First-principles data

crystal & space group & functional & computed minimum direct energy gap [eV] \\
\hline
Ga2AlP3 & Cm, no. 8 & mBJ & 2.408 \\
K2CN2 & C2/m & DD-r²SCANH & 6.405 \\